Computed values

clean (0001) surface of ruthenium, reaction Ru(tmm)(CO)3 → C7H5O3Ru* + H* (by C-H scission; Ru(tmm)(CO)3 = tricarbonyl(trimethylenemethane)ruthenium) at a full inhibitor layer of HCOOH (bound by HCOOH → CHO2* + ½ H2; 7.6 per nm²), less one molecule per cell,, 1.57 nm² of surface per supercell by rev-vdW-DF2//r2SCAN+rVV10 (remark: not checked against measurements; the inhibitors move aside, over an unknown barrier) -> reaction energy (from the separated reactants to the adsorbed products) 1.01 eV
*SiHOC(CF₃)(CHC(CF₃)(O)) dissociation to *hfac + *SiH on Rh(111), hfac: hexafluoroacetylacetonate by RPBE//rev-vdW-DF2 (remark: not checked against measurements) -> reaction energy (each species adsorbed separately) 0.21 eV
the reaction CCHCHC* → CCHCC* + H* on Co(0001) by rev-vdW-DF2 (remark: not checked against measurements) -> reaction energy (each species adsorbed separately) 0.38 eV
reaction Co(Me-amd)* + H* → Co* + HMe-amd* on Si-terminated CoSi2(111), HMe-amd: N,N'-dimethylacetamidine, Me-amd: N,N'-dimethylacetamidinate by rev-vdW-DF2 (remark: this method puts whole depositions too far uphill) -> reaction energy (each species adsorbed separately) 0.67 eV
reaction Ru(tmm)(CO)3* → Ru(CO)3* + tmm* on Ru/Si-terminated CsCl-type RuSi(110), tmm: trimethylenemethane by optB88-vdW//rev-vdW-DF2 (remark: this method puts whole depositions too far uphill) -> reaction energy (each species adsorbed separately) -1.93 eV
reaction Cu(iPr-amd)* + O* → Cu* + CH3CH(CH3)NC(CH3)(O)NCH(CH3)CH3* on Cu(111), iPr-amd: N,N'-diisopropylacetamidinate by optB88-vdW//rev-vdW-DF2 (remark: this method puts whole depositions too far uphill) -> reaction energy (each species adsorbed separately) 1.55 eV
reaction Ir(EtCp)(cod)* → Ir(cyclo[CCH2CH2CHCHCH2CH2CH])(EtCp)* + H* on Ir(111), cod: 1,5-cyclooctadiene by RPBE//rev-vdW-DF2 (remark: this method puts whole depositions too far uphill) -> reaction energy (each species adsorbed separately) -0.90 eV
dissociation of adsorbed CH₂OH into HCHO* and H* on Al-terminated RuAl(100) by r2SCAN+rVV10//rev-vdW-DF2 (remark: not checked against measurements) -> reaction energy (each species adsorbed separately) -0.01 eV
the reaction CH3CH(CH2)OH* → CH3C(CH2)OH* + H* on Ni(111) by r2SCAN+rVV10//rev-vdW-DF2 (remark: not checked against measurements) -> reaction energy (each species adsorbed separately) -0.35 eV
decomposition of surface-bound MoOBr to surface-bound MoO and bromine adatom on Mo(111) by r2SCAN+rVV10//rev-vdW-DF2 (remark: this method puts whole depositions too far uphill) -> reaction energy (each species adsorbed separately) -0.08 eV
amorphous Si₂N₂O substrate exposing 1.7 NH₂, 3.4 OH and 3.4 NH sites per square nanometer, reaction O-H* + PH2(tBu) → O-PH(tBu)* + H2 (PH2(tBu) = (tert-butyl)phosphine), 1.18 nm² of surface per supercell by HSE06-D3(BJ)//r2SCAN+rVV10 (remark: not checked against measurements; its edge-sharing tetrahedra may be unusually reactive; one patch of a glass that a learned potential made; the slab has a lower form) -> reaction energy (from the separated reactants to the separated products) -0.38 eV
decomposition of SiHI* into SiH* and I* over Si/Ti-terminated TiSi₂(131) in the C54 phase (lattice constants ordered a < b < c) by rev-vdW-DF2 (remark: not checked against measurements) -> reaction energy (each species adsorbed separately) -0.49 eV
pristine amorphous Al₂O₃, reaction O-[C4H12NSi]* + HfCl4 → O-HfCl3* + [C4H12NSi]Cl* at a full inhibitor layer of (dimethylamino)trimethylsilane (bound by SiMe3(NMe2) → SiC4H12N* + CH3*; 0.9 per nm²), 1.11 nm² of surface per supercell by ωB97M-V//r2SCAN+rVV10 (remark: not checked against measurements; one patch of a glass that a learned potential made) -> reaction energy (from the separated reactants to the adsorbed products) -1.62 eV
amorphous Si₃N₄, surface groups: 4.3 NH₂/nm² + 4.3 NH/nm², reaction N-H* + Ru(tmm)(CO)3 → N-Ru(CO)3(tmm·H)* (Ru(tmm)(CO)3 = tricarbonyl(trimethylenemethane)ruthenium) at a full inhibitor layer of 2,2,6,6-tetramethyl-3,5-heptanedione (enol) (bound by Hthd + NH2* → C11H19O2* + NH3; 1.7 per nm²), less one molecule per cell,, 1.16 nm² of surface per supercell by HSE06-D3(BJ)//r2SCAN+rVV10 (remark: not checked against measurements; its edge-sharing tetrahedra may be unusually reactive; one patch of a glass that a learned potential made; the reference layer relaxed to a lower form; the slab has a lower form) -> reaction energy (from the separated reactants to the adsorbed products) -0.15 eV
NH₃* + O* → NH₂* + OH* on the Si-terminated (101̄1) surface of hexagonal MoSi₂ by RPBE//rev-vdW-DF2 (remark: not checked against measurements) -> reaction energy (each species adsorbed separately) -0.22 eV
dissociation of adsorbed CH₃CCH into CH₃CC* and H* on Al-terminated θ-CuAl₂(001) by r2SCAN+rVV10//rev-vdW-DF2 (remark: not checked against measurements; the surface itself rearranges) -> reaction energy (each species adsorbed separately) 1.17 eV